First-principles data

compound, space group, functional, calculated minimum vertical gap of the isolated monolayer minus its band gap [eV], ionisation energy of a free-standing layer [eV], work function difference ΔΦ between the two faces of a free-standing layer [eV], calculated bulk-to-monolayer band-gap widening [eV], total magnetic moment per area of an isolated single layer [μB per nm²]
LiCrBr4, P2/c, r2SCAN+rVV10, 0.04, 7.18, 0.00, 0.24, 12.5